DFT results

a free-standing (011) film of 8 cation layers cut from monoclinic (P21/c) ZrO2, with 5 H2O taken up on each face per 38 Å² cell; one-shot HSE06 on r2SCAN+rVV10 orbitals and geometries (remark: not checked against measurements; some molecules are loosely bound and turn easily; sensitive to the arrangement of H); ionization energy shift with respect to the bare film (referenced to the bulk band edge, average of both faces): -0.44 eV
free-standing (-111) slab of monoclinic (P21/c) Hf0.5Zr0.5O2 with 5 cation layers, alternating Hf/Zr layers, coverage of 3 HCl per 44 Å² surface cell on each side; one-shot HSE06 on r2SCAN+rVV10 orbitals and geometries (remark: not checked against measurements; sensitive to the arrangement of H); ionization energy shift with respect to the bare film (referenced to the bulk band edge, average of both faces): 1.53 eV
free-standing (001) slab of monoclinic (P21/c) HfO2 with 2 cation layers, each surface carrying 2 added H2O per 26 Å²; one-shot HSE06 on r2SCAN+rVV10 orbitals and geometries (remark: not checked against measurements; sensitive to the arrangement of H); ionization energy shift with respect to the bare film (referenced to the bulk band edge, average of both faces): -1.13 eV